When HfCl4 adsorbed on a full inhibitor layer of trimethoxy(propyl)silane (bound by Si(nPr)(OMe)3 + H* → SiC5H13O2* + CH4O; 2.8 per nm²) on non-crystalline SiO2 with 4.1 surface OH groups per square nanometer (1.45 nm² of surface per supercell) is calculated with rev-vdW-DF2//r2SCAN+rVV10 (remark: not checked against measurements; one patch of a glass that a learned potential made; the slab has a lower form), the E_ads of the molecule (negative = bound) is -0.78 eV.